DFT (r2SCAN) predicts that TiHfTaGe6 (P2) (at 3 GPa) has a volume of 16.1 Å^3/atom.
DFT (r2SCAN) predicts that NiInAs (P4/nmm, no. 129) has a volume of 17.5 Å^3/atom.
DFT (LDA) predicts that BaSrPdAg (Amm2, no. 38) (biaxially strained by +2% in the (001) plane) has a volume of 29.1 Å^3/atom.
rVV10 gives Y3Ge2 (R-3m) a volume of 29.1 Å^3/atom.